| Formula | Case | Theory | Remark | Result |
|---|---|---|---|---|
| the reaction SiH4* → SiH3* + H* on Si-terminated NiSi2(111) precovered with 9.5 Cl per nm² | 1.15 nm² cell | optB88-vdW//rev-vdW-DF2 | not checked against measurements; the surface itself rearranges; the layer rearranges into a higher form than its reference, and a lower one may exist | Δ$_{r}$E for separately adsorbed species 0.53 eV |
| dissociation of adsorbed SiBr$_{2}$N(CH$_{3}$)$_{2}$ into adsorbed SiBrN(CH$_{3}$)$_{2}$ and adsorbed Br on the Si-terminated (021) surface of C49-TiSi$_{2}$ (indexed with a < c < b) | - | r2SCAN+rVV10//rev-vdW-DF2 | not checked against measurements | Δ$_{r}$E for separately adsorbed species -0.89 eV |
| amorphous Y2O3 | reaction Y-O + H2 → Y-H + H-O of one molecule with one Y-O bond, at one 2.49 Å bond picked as typical, with the attacked Y bonded to 5 O, and the leaving O to 4 Y at angles of 102°, 114° and 115° to the bond | rev-vdW-DF2 on r2SCAN+rVV10 geometries | the same calculation in r2SCAN+rVV10 missed its lab check on reaction energies; a learned potential made the glass; other bonds change too; the search is unsure in glasses with a metal; the molecule falls apart with no barrier | ΔE$_{rxn}$ (vs. free molecule + empty glass, negative = favourable) 0.92 eV |
| elementary step SiH$_{3}$Cl* → SiH$_{3}$* + Cl* on NiSi(111) (Ni/Si termination, PF$_{3}$ precoverage 2.6 nm⁻²) | 1.16 nm² cell | RPBE//rev-vdW-DF2 | not checked against measurements; an adsorbed state may be short-lived | Δ$_{r}$E for separately adsorbed species -1.28 eV |
| adsorbed AlHCl$_{2}$ → adsorbed AlHCl + adsorbed Cl on θ-CuAl$_{2}$(101) with Al/Cu termination | - | rev-vdW-DF2 | this method puts whole depositions too far uphill | Δ$_{r}$E for separately adsorbed species -0.04 eV |
| otherwise clean InSb(110) surface | reaction CH3* + H* → CH4(g) (recombinative desorption) at two top atoms that face each other across a trough (In-CH3 and Sb-H), 1.80 nm² cell | RPBE//r2SCAN+rVV10 | not checked against measurements | overall reaction energy, products separated -1.41 eV; reaction energy ΔE before by-product desorption, products adsorbed -1.29 eV; desorption energy of the gaseous product -0.12 eV |
| *WO(C$_{2}$H$_{5}$)F$_{3}$ → *WO(C$_{2}$H$_{4}$)F$_{3}$ + *H over W(110) | - | r2SCAN+rVV10//rev-vdW-DF2 | this method puts whole depositions too far uphill | Δ$_{r}$E for separately adsorbed species -0.98 eV |
| splitting of surface-bound SiH$_{2}$Cl$_{2}$ into adsorbed SiHCl$_{2}$ and one hydrogen adatom on the silicon-terminated (111) face of CoSi$_{2}$ precovered with 5.4 cobalt atoms per square nanometer | 1.12 nm² cell | rev-vdW-DF2 | not checked against measurements; an adsorbed state may be short-lived; it may split as it lands | Δ$_{r}$E for separately adsorbed species -0.12 eV |